We ran r2SCAN+rVV10//rev-vdW-DF2 on the reaction CHCHO* → C2H2* + O* on Pt(111) (remark: the same calculation in rev-vdW-DF2 missed its lab check) and found that its activation barrier from the adsorbed reactant is 1.70 eV.
We ran RPBE//rev-vdW-DF2 on the reaction CH2C(CH2)NH2* → CH2C(CH2)NH* + H* on Cu(111) (remark: not checked against measurements) and found that its reaction energy (each species adsorbed separately) is 0.74 eV.
We ran PBE0-D3(BJ)//ωB97X-D3(BJ) on gas-phase negative ion formation via e⁻ + HfH3 → HfH2 + H⁻ (remark: not checked against measurements) and found that its thermochemical threshold energy at 0 K is 2.53 eV.
When the H-elimination step cyclo[CH(CH2CH3)CH2CH2CH2CH2CH2]* → cyclo[C(CH2CH3)CH2CH2CH2CH2CH2]* + H* on an Mo(111) slab is calculated with harmonic transition-state theory on rev-vdW-DF2 (remark: this method missed its lab check on barriers), the log10 of the forward rate constant in s⁻¹ (200 °C) is 8.1, the log10 of the forward rate constant in s⁻¹ (300 °C) is 8.8, the log10 of the forward rate constant in s⁻¹ (400 °C) is 9.4, the log10 of the backward rate constant in s⁻¹ (300 °C, per site at unit coverages) is 7.8 and the log10 of the reaction probability per collision from the gas (300 °C) is -1.3.
We ran LAK on r2SCAN geometries on an O atom (bonded to 1 In, 1 Ga and 1 Zn at 1.84 to 2.16 Å) in amorphous InGaZnO4 of low density (4.75 g/cm³) (defect-free, quenched sample 3) (remark: such values missed their lab check; a learned potential made the glass) and found that its quadrupole coupling C_Q of ¹⁷O is 3.99 MHz.
We ran DFT-PBEsol on polar orthorhombic HfO2 (space group 29) with cation-site Nd at 6.25% and compensating O vacancies on 1.56% of the O sublattice (single-domain (111) epitaxial film at -2% in-plane biaxial strain, single Hf30Nd2O63 SQS, 1 ∥ long axis, 3 ∥ polarization defined relative to the fluorite phase) (remark: not checked against measurements) and found that its piezoelectric constant e33 is -1.45 C/m², its piezoelectric constant e31 is -1.02 C/m², its piezoelectric constant e32 is -1.45 C/m², its piezoelectric constant e15 is 0.00 C/m² and its piezoelectric constant e24 is 0.71 C/m².
When CaZrO3 perovskite (epitaxial (001) film, +2% in-plane biaxial strain, P21/m symmetry) is calculated with DFT-PBEsol (remark: not checked against measurements), the theoretical band gap is 3.97 eV.
When an isolated neutral O–Hg atom pair (state: lowest found, energy reference: free atoms) is calculated with scalar-relativistic ωB97M-V (remark: not checked against measurements), the interaction energy (0.2 Å apart) is 10009.0 eV, the interaction energy (0.25 Å apart) is 6207.6 eV, the interaction energy (0.3 Å apart) is 4014.1 eV, the interaction energy (0.35 Å apart) is 2694.1 eV, the interaction energy (0.4 Å apart) is 1880.6 eV and the interaction energy (0.45 Å apart) is 1352.3 eV.
We ran DFT-PBEsol on the Rh adatom on Rh/Si-terminated MnP-type RhSi(101) (top atoms shifted to the lowest form found in the cut's own cell) (remark: the same calculation in r2SCAN missed its lab check on pure metals' adatoms) and found that its migration barrier (along [010]) is 1.18 eV, its activation energy of diffusion, formation plus migration (along [010], stoichiometric crystal at 300 °C) is 2.41 eV, its migration barrier (across [010]) is 1.49 eV and its activation energy of diffusion, formation plus migration (across [010], stoichiometric crystal at 300 °C) is 2.72 eV.
When antimony replacing selenium at the intrinsic stacking fault on the (111) plane in ZnSe (F-43m) (defect charge of -1) is calculated with HSE06 on r2SCAN geometries (remark: not checked against measurements), the segregation energy (on the site nearest the fault plane, negative if bound, from the side of the polar fault on which the guest's energy is lower) is 0.012 eV and the segregation energy (on the lowest site near the fault, negative if bound, from the side of the polar fault on which the guest's energy is lower) is 0.002 eV.
We ran rev-vdW-DF2 on atomic H adsorbed on Rh(111) precovered with 4.0 NH per nm² (1.01 nm² cell) (remark: this method missed its lab check on clean surfaces) and found that its formation energy (against H2(g)) is -0.45 eV and its change in adsorption energy from the clean surface (positive if weaker) is 0.07 eV.
When NiGa5 (I4/mcm) (r2SCAN lattice parameters and atomic positions) is calculated with r2SCAN with spin–orbit coupling, the mean Fermi velocity is 9.54 ×10⁵ m/s.
When an isolated pair of neutral C and Zn atoms (lowest electronic state found, spin-unrestricted) is calculated with scalar-relativistic r2SCAN, the expectation value of S² (0.125 Å apart) is 0.00, the expectation value of S² (0.15 Å apart) is 0.00, the expectation value of S² (0.2 Å apart) is 0.00, the expectation value of S² (0.25 Å apart) is 0.00, the expectation value of S² (0.3 Å apart) is 0.00 and the expectation value of S² (0.35 Å apart) is 0.00.
When V_O in free-standing monolayer SnO is calculated with r2SCAN+rVV10 with spin–orbit coupling (remark: such values missed their lab check), the transition level above valence band (-1/-2) is 3.18 eV, the transition level below conduction band (-1/-2) is 0.23 eV and the transition level relative to the vacuum level (-1/-2) is -2.68 eV.
When the gas-phase dissociative ionization e⁻ + GeCl4(PMe3) → GeCl4⁺ + PMe3 + 2 e⁻ is calculated with PBE0-D3(BJ)//ωB97X-D3(BJ) (remark: not checked against measurements), the thermochemical threshold energy at 0 K is 11.68 eV.
We ran HISS on O2 as a molecular interstitial in an amorphous oxide with cation composition In:Zn = 1:3 (adjacent to a void, where the charge 0 state is a triplet O2 molecule with no metal bound to either O) (remark: a learned potential made the glass; not checked against measurements, and a related check on crystals missed; one site in one model) and found that its effective correlation energy U is -0.03 eV.